DFT results

| Compound | Symmetry | System | Theory | Result |
|---|---|---|---|---|
| As2 Hg1 O6 | P-31m | (11-20) facet, 7.4 Å slab | GGA-PBE | mean distance to the nearest neighbour 1.843 Å; distance between the film's outermost nuclei 7.723 Å; shortest distance between two atoms 1.751 Å |
| HfC | - | (001) film, about 9 Å thick, with Zr for the outermost Hf | GGA-PBE | mean distance to the nearest neighbour 2.288 Å; height between the outermost atoms 6.983 Å; distance from a replaced site to the nearest atom of the rest of the film 2.260 Å |
| Nb2WMo2 | I4/mmm | (101) surface, 12.6 Å film | GGA-PBE | mean distance to the nearest neighbour 2.679 Å; distance between the film's outermost nuclei 11.58 Å; shortest distance between two atoms 2.548 Å |
| Ge2 Ni1 Ru1 | Pmc2_1 | (010) facet, 18.5 Å slab | GGA-PBEsol | mean distance to the nearest neighbour 2.375 Å; distance between the film's outermost nuclei 17.43 Å; shortest distance between two atoms 2.338 Å |
| Co1 Ge1 Pt1 Si1 | P2_1 | (001) facet, 5.5 Å slab | GGA-PBEsol | mean distance to the nearest neighbour 2.368 Å; distance between the film's outermost nuclei 3.486 Å; shortest distance between two atoms 2.363 Å |
| As1 Br1 Mo1 | R3m | atomically thin sheet, number of layers: 2 | PBE+D3(BJ) | mean distance to the nearest neighbour 2.577 Å; height between the outermost atoms 10.11 Å; mean spacing of the layers 6.575 Å |
| Se1 Te1 V1 | P-3m1 | atomically thin sheet, number of layers: 2 | rev-vdW-DF2 | mean distance to the nearest neighbour 2.561 Å; height between the outermost atoms 9.752 Å; mean spacing of the layers 6.303 Å |
| CdZnSb4 | F222 | (110) surface, 6.9 Å film | GGA-PBE | mean distance to the nearest neighbour 2.752 Å; distance between the film's outermost nuclei 7.059 Å; shortest distance between two atoms 2.657 Å |